Simulation summary

At the optB86b-vdW level, the (101) Nb2Cu surface (I4/mcm, #140) (13.3 Å film) shows a work function of 4.3 eV.
At the HISS level, the (001) MnPt6Ni5 surface (P2/m, #10) (19.4 Å film) (remark: doubtful: the cells may be in different spin or electronic states, so their differences needn't come from the stated change) shows a work function of 4.8 eV.
At the WC level, a (100)-oriented film of Co2Pd2Ni5 (about 10 Å thick (on the ordered crystal's own axes), with Mn for the outermost Co) shows a work function of 3.6 eV.
At the WC level, the (10-10) surface of Ti5Co (P63/mmc) (14.1 Å film) shows a work function of 3.1 eV.
At the PBEsol level, the (001) Ir4Rh3 surface (I4/mmm, #139) (13.3 Å film) shows a work function of 5.1 eV.
At the OFR2 level, the (110) Ca4ZnAl surface (P4/mmm, #123) (13.0 Å film) shows a work function of 3.0 eV.
According to SOGGA, Ag substituting for Sn in a sheet of SnAt2 (1 in 12) has a work function of 5.4 eV.
At the PBEsol level, the (110) surface of MgPtPdGe (F-43m) (6.6 Å film) shows a work function of 4.5 eV.
At the PBEsol+D3(BJ) level, a (110)-oriented film of K2NaZnF6 (about 9 Å thick, with Br for the outermost F) (remark: doubtful) shows a work function of 6.4 eV.
At the LDA level, a 2D sheet of NbTe5 (Cmcm, #63) (2 layers) shows a work function of 4.4 eV.
According to r2SCAN, the (100) SrMg4 surface (I4/m, #87) (10.8 Å film) (remark: doubtful: the cells may differ in a second way, such as a distortion that only some of them made, so their differences needn't come from the stated change) has a work function of 2.7 eV.
According to HISS, the (11-20) CoNiCu2 surface (R-3m, #166) (6.2 Å film) (remark: doubtful: the cells may be in different spin or electronic states, so their differences needn't come from the stated change) has a work function of 4.2 eV.
At the r2SCAN level, the (110) TiMnRhCo surface (F-43m, #216) (8.4 Å film) (remark: doubtful) shows a work function of 4.5 eV.
At the HSE06 level, a (001) film of InSn2 (about 7 Å thick) shows a work function of 4.0 eV.
At the HSE06 level, the (11-20) surface of CoPt2Cu2 (R3m) (4.0 Å film) shows a work function of 4.4 eV.
According to PBEsol, a (101)-oriented film of HfPt2 (about 13 Å thick ({301} on the underlying tetragonal axes), with Pd for the outermost Pt) has a work function of 4.5 eV.
At the r2SCAN level, the (100) surface of WPd3 (I4/mmm) (7.7 Å film) shows a work function of 5.0 eV.
According to r2SCAN, the (110) HfZr2CN2 surface (I4/mmm, #139) (11.4 Å film) has a work function of 2.4 eV.
According to HSE06, the (101) Zr5Fe4Co surface (P4/mmm, #123) (9.2 Å film) (remark: doubtful) has a work function of 3.6 eV.
At the GAM level, the (001) VNbO4 surface (C2/m, #12) (6.2 Å film) shows a work function of 4.1 eV.
According to SCAN+rVV10, the (101) MnAu4Ag surface (P4/mmm, #123) (9.4 Å film) (remark: not the ground state) has a work function of 4.9 eV.
At the MVS level, the (010) BaSi surface (Pnma, #62) (10.2 Å film) shows a work function of 2.6 eV.
According to HISS, the (110) RhCu4Al5 surface (P4/m, #83) (9.3 Å film) has a work function of 4.2 eV.
At the PBEsol level, the (11-20) Au5CuSn6 surface (P-31m, #162) (11.2 Å film) shows a work function of 4.4 eV.
According to PBEsol, the (100) surface of Mg4ScSe5 (I4/mmm) (3.8 Å film) has a work function of 3.3 eV.
At the PBEsol level, a (100) film of HfTiC2 (about 10 Å thick ({110} on the underlying cubic axes), with Nb for the outermost Ti) shows a work function of 3.9 eV.
At the r2SCAN level, the (001) surface of CaNiSi2 (Cmcm) (5.8 Å film) shows a work function of 4.0 eV.
According to r2SCAN, the (10-10) MgCu5 surface (R32, #155) (6.5 Å film) has a work function of 3.9 eV.
According to LDA, the (100) V3Si2 surface (P4/mbm, #127) (6.3 Å film) has a work function of 4.4 eV.
According to r2SCAN+rVV10, the (001) surface of UB12 (Fm-3m) (7.4 Å film) has a work function of 5.3 eV. In the lab, UB12 (Fm-3m) shows a work function of 2.96 eV (298 K).
According to r2SCAN, the (010) LaCo2Ga5 surface (Immm, #71) (10.2 Å film) has a work function of 4.1 eV.
According to SOGGA, a (100)-oriented film of RhAs (about 11 Å thick, with Sb for the outermost As) has a work function of 4.5 eV.